{"compound": "CoSi2", "space_group": "Fm-3m", "system": "Ar trapped at a vacancy of Co, Ar next to 8 Si", "method": "r2SCAN meta-GGA", "remark": "not checked against measurements", "ZPE-uncorrected E_bind(Ar_i–vacancy) with attraction taken as positive [eV]": 1.68, "vacancy trapping energy of interstitial argon with zero-point correction (positive when trapping is favorable) [eV]": 1.68}
{"compound": "trinickel silicide (Ni3Si)", "space_group": "Pm-3m, #221", "system": "Ar at a vacancy trap on the Ni sublattice, Ar next to 11 Ni and 1 Si, one Si atom moved from its own site to a site of Ni", "method": "RPBE on rescaled r2SCAN geometries", "remark": "not checked against measurements; the lowest interstitial has a host atom off its site, which may take a high barrier to reach; in the undisturbed crystal it would dissolve less, bind to vacancies more strongly and perhaps move faster; the small cell strains the interstitial, raising its energy", "ZPE-uncorrected E_bind(Ar_i–vacancy) with attraction taken as positive [eV]": 4.05, "vacancy trap binding energy for the argon interstitial (attraction positive, r2SCAN ZPVE included) [eV]": 4.05}